formula & space group & case & functional & remark & me* [m_e] \\
\hline
NaHSO4 & P21/c & - & PBE & - & 0.56 \\
ordered Hf0.25Zr0.75O2 & #47 & 3 GPa & PBE & - & 0.83 \\
Zr2ScKO6 & #38 & - & r2SCAN & - & 1.64 \\
Ti4Ca2SrBaO12 & #139 & (001)-plane biaxial strain: +1% & PBE & - & 0.60 \\
ordered ZnSe0.5Te0.5 & #156 & (10-10)-plane biaxial strain: +1% & PBE & - & 0.07 \\
Al2Ga2AsSb3 & #160 & -2.25% [0001] uniaxial strain, lateral dimensions fixed & LDA & - & 0.15 \\
AlBN2 & #8 & 12 GPa & rev-vdW-DF2 & - & 1.12 \\
GeSi2 & Cm & at 6 GPa & mBJ & doubtful & 0.30 \\
ordered Hf0.5Zr0.5S2 & - & 2D sheet, strained +6% along both in-plane axes & r2SCAN & - & 0.57 \\
SbSI & Pnma & - & LDA & - & 0.30 \\
SnZrSr2O6 & #83 & (001)-plane biaxial strain: +2% & PBEsol & - & 0.43 \\
hafnium germanate (HfGeO4) & #65 & - & PW91 & - & 0.32 \\